DFT results

amorphous Si₃N₄ surface terminated with 4.3 NH₂ and 4.3 NH per nm², etch step (*N)2(*NH)Si(NH2) + HF(g) → (*N)(*NH)SiF(NH2) + *NH (HF breaking the Si-N back bond (to *N)), reaction site: Si, initial bonds to N: 1.71, 1.71, 1.81 and 1.85 Å, bond broken: 1.85 Å, cell area: 1.16 nm² by rev-vdW-DF2//r²SCAN+rVV10 (remark: not checked against measurements; one patch of a glass that a learned potential made; one site of one small amorphous model; the surface is metastable, as it has a lower form) => E_ads = E(surface + reactant) − E(surface) − E(reactant) -0.89 eV
α-cristobalite SiO2(101) with 4.9 single silanols per nm², reaction O-Mn(EtCp)* + HCOOH → O-Mn(O2CH)* + EtCpH (co-reactant's ligand exchange; following O-H* + Mn(EtCp)2 → O-Mn(EtCp)* + EtCpH; the grafted Mn is bonded to one O and one OH of the surface), 1.63 nm² cell by ωB97M-V//r²SCAN+rVV10 (remark: not checked against measurements) => adsorption energy before reaction, E(adsorbed) − E(separated) -0.99 eV, E(separated products) − E(separated reactants) -0.36 eV, reaction energy excluding product desorption (separated reactants to adsorbed products) -1.25 eV, desorption energy of the gas-phase product 0.89 eV
hydroxylated monoclinic HfO2(-111), with 2.3 terminal OH and 2.3 bridging OH per nm², reaction O-H* + InMe3 → O-InMe2* + CH4 (first ligand exchange), 1.31 nm² cell by HSE06-D3(BJ)//r²SCAN+rVV10 (remark: not checked against measurements) => adsorption energy before reaction, E(adsorbed) − E(separated) -1.42 eV, E(separated products) − E(separated reactants) -1.76 eV, E(separated products, best site found) − E(separated reactants) -2.24 eV, reaction energy excluding product desorption (separated reactants to adsorbed products) -2.05 eV, desorption energy of the gas-phase product 0.29 eV
(2×1)-reconstructed Si(100) surface with each dimer atom capped by a single F, etch step F2(g) → F (on a further Si) + F (on the site's neighbour Ge and the site's own Si), with the surface's Ge-Si (the named bond) parted (the first reaction of F2 near the Si-Ge back bond of (*Ge)(*Si)(*SiF)SiF; Ge in place of one of the site's Si neighbours), 1.18 nm² surface cell by RPBE//r²SCAN+rVV10 (remark: not checked against measurements) => E_ads = E(surface + reactant) − E(surface) − E(reactant) 0.27 eV, reaction energy from separated reactants to product -4.95 eV
F-covered amorphous Al₂O₃ (7.2 F atoms/nm²), ligand transfer F* + GeCl4 → Cl* + GeFCl3, which hands Cl to a top Al atom (originally bonded to 2 O and 2 F), 1.11 nm² surface cell by rev-vdW-DF2//r²SCAN+rVV10 (remark: not checked against measurements; one patch of a glass that a learned potential made; the surface is metastable, as it has a lower form) => E_ads of the reactant prior to reaction (more negative = stronger binding) -0.50 eV, energy of reaction between the separated reactants and the separated products 0.36 eV, E(adsorbed products) − E(separated reactants) 0.08 eV, desorption energy of the volatile product 0.29 eV
otherwise clean AlSb(110) surface, reaction PH3(g) + CH3* → PH2* + CH4(g) (exchange with a surface group; the molecule's H atom bonds to the surface group's C atom, and the rest of the molecule stays on the surface) at a surface Al atom, co-adsorbed H on an adjacent Sb, slab supercell with 1.61 nm² surface area per side by rev-vdW-DF2//r²SCAN+rVV10 (remark: not checked against measurements) => adsorption energy before reaction, E(adsorbed) − E(separated) -0.92 eV, E(separated products) − E(separated reactants) -0.38 eV, reaction energy excluding product desorption (separated reactants to adsorbed products) -0.56 eV, desorption energy of the gas-phase product 0.18 eV
OH/H-terminated Si₀.₅Ge₀.₅(100) (OH on Si and H on Ge in each dimer, alternating sides of the row), etch step (*Ge)2(*GeH)Si(OH) + H2O(g) → (*Ge)2Si(OH)2 + *GeH2 (H2O breaking the Si-Ge dimer bond), site: Si, initial bonds: O 1.66 Å, Ge 2.39 Å, Ge 2.39 Å, Ge 2.46 Å, bond broken: 2.46 Å, cell area: 1.22 nm² by HSE06-D3(BJ)//r²SCAN+rVV10 (remark: not checked against measurements; one random arrangement of the alloy) => E_ads = E(surface + reactant) − E(surface) − E(reactant) -0.56 eV, reaction energy from separated reactants to product -0.83 eV, energy of reaction from isolated reactants to product at the most favorable site sampled -0.91 eV
hydroxylated monoclinic ZrO₂(1̄11) surface bearing 4.5 bridging OH per nm², reaction O-Zr(NEt2)3* + H2O → O-Zr(NEt2)2(OH)* + HNEt2 (co-reactant's ligand exchange; following O-H* + Zr(NEt2)4 → O-Zr(NEt2)3* + HNEt2; the grafted Zr is bonded to two O of the surface), 1.33 nm² supercell by r²SCAN+rVV10 (remark: not checked against measurements) => E(pre-reaction complex) − E(surface) − E(gas-phase reactant) -1.29 eV, reaction energy at the best site found, after byproduct desorption and relative to the separated reactants -1.08 eV